DFT results

monoclinic HfO2(-111), initially bare, with O replaced by 2 F at 5.3 per nm², recoil ejection of HfF4 from the surface, outward normal kick, whole HfF4 moiety with shared ligands, anchored by 3 Hf-O, 1 Hf-F and 4 F-Hf bonds, Hf 1.86 Å below the highest atom, 1.31 nm² cell, 0 K; r²SCAN; mean Bader charge of the F bonded to it (before the kick): -0.79 e; mean Bader charge of the Hf bonded to it (before the kick): 2.67 e; mean Bader charge of the O bonded to it (before the kick): -1.28 e